{"compound": "ordered Mg0.5Zn0.5Se", "space_group": "Pmc21", "system": "magnesium vacancy, in the growth limit that most favours this defect", "method": "r²SCAN+rVV10 with HSE06 band edges", "E_form (EF at midgap) [eV]": 1.50}